Simulation summary

BiY5 (space group Cmmm, #65) by DFT (r2SCAN) -> net magnetization 0.12 μB/atom
Ga12Ni6Sr (space group R-3m, #166) by DFT (r2SCAN) -> computed band gap 0.00 eV